Computed values

Calculations on Sn(NMe2)4 adsorbed on bare GaN(10-10) (coverage 1.01 per nm², intact) with r²SCAN+rVV10 yield a shortest bond from adsorbate Sn to surface N of 2.12 Å, a shortest bond from adsorbate N to surface Ga of 1.96 Å, a largest change in Sn-N bond length on adsorption of 0.352 Å, a largest change in C-N bond length on adsorption of 0.029 Å and a largest change in C-H bond length on adsorption of -0.010 Å.